{"formula": "Ir4CuAl5", "sg": "P4/mmm, No. 123", "case": "(101) surface plane, 8.8 Å slab", "xc": "r2SCAN meta-GGA", "density of states within about 0.2 eV of the Fermi energy [states/eV per atom]": 0.421}
{"formula": "Y2Co2Sn", "sg": "P2/m, No. 10", "xc": "HSE06 hybrid DFT", "density of states within about 0.4 eV of the Fermi energy [states/eV per atom]": 0.397, "spin polarization P close to the Fermi level [%]": -5.19, "max. atomic spin moment ms [Bohr magnetons]": 1.717}
{"formula": "ordered Ga0.125Al0.875P0.875As0.125", "sg": "Cm, No. 8", "case": "neutral interstitial H atom, supercell size: 32 atoms", "xc": "r2SCAN meta-GGA", "maximum host-atom displacement [Å]": 0.809}
{"formula": "Ba4Bi2S", "sg": "C2/m, No. 12", "case": "(100) surface plane, 12.3 Å slab", "xc": "HISS+SOC", "calculated bandgap [eV]": 0.30}
{"formula": "In4AlP4Sb", "sg": "Imm2", "case": "(100) surface, 8.4 Å film", "xc": "r2SCAN meta-GGA", "ionization potential [eV]": 4.81}
{"formula": "VSe2H", "case": "neutral Se monovacancy in a sheet, supercell size: 48 atoms", "xc": "r2SCAN meta-GGA", "ionization potential [eV]": 5.55}
{"formula": "SrAu3Si2", "sg": "P-1", "case": "Sn substituting for Si (6-fold site), 1 in 8", "xc": "r2SCAN meta-GGA", "substitutional energy [eV]": -0.23}
{"formula": "Ta2W2Mo", "sg": "R-3m, No. 166", "case": "(0001) surface plane, 13.7 Å slab", "xc": "MACE-MPA-0 (machine-learned potential)", "specific surface energy [J/m^2]": 3.54}
{"formula": "Ni2As", "sg": "Fm-3m, No. 225", "case": "(111) surface plane, 6.2 Å slab", "xc": "HSE06 hybrid DFT", "remark": "doubtful: it includes the strain energy of another functional's geometry", "specific surface energy [J/m^2]": 0.59}
{"formula": "Fr2Na3I5", "sg": "C2/m, No. 12", "case": "(010) surface plane, 4.9 Å slab", "xc": "PET-MAD-S 1.6 (machine-learned potential)", "specific surface energy [J/m^2]": 0.16}
{"formula": "Mg2Cd3STe4", "sg": "R3m", "case": "(11-20) surface, 4.5 Å film", "xc": "DFT (PBEsol)", "CBM depth below vacuum [eV]": 3.29}
{"formula": "ordered Sn0.5GeSi1.5C", "sg": "Cm, No. 8", "xc": "DFT (PBEsol)", "density of states within about 0.4 eV of the Fermi energy [states/eV per atom]": 0.213, "ΔE_mix vs. Pmm2 Ge3Si3C2 and Pmm2 Sn3Si3C2 [meV/atom]": 39.70}